First-principles data

wurtzite GaN (P63mc), Hg on Ga's site, charge 0, spin 1/2, about Cs symmetry, nucleus: Ga with 4 N at 1.92 to 1.95 Å, 4.79 Å from the atom with the most spin, mean of 2 alike
functional: DD-PBE0 on HSE06 geometries
quadrupole coupling eQVzz/h of ⁶⁹Ga: -8.05 MHz
net spin on the atom (in its Voronoi cell): 0.001 electrons

beta-gallium oxide, Ga vacancy defect next to Hf incorporated on the Ga sublattice, charge -1, spin 1/2, on the Ga site with 4 O at a mean 1.84 Å and the Ga site with 4 O at a mean 1.84 Å, about Cs symmetry, nucleus: Ga with 6 O at 1.93 to 2.11 Å, 1.99 Å from the atom with the most spin, mean of 2 alike
functional: PBEsol on HSE06 geometries
remark: this charge is never the stable one
quadrupole coupling eQVzz/h of ⁶⁹Ga: 10.4 MHz
net spin on the atom (in its Voronoi cell): -0.006 electrons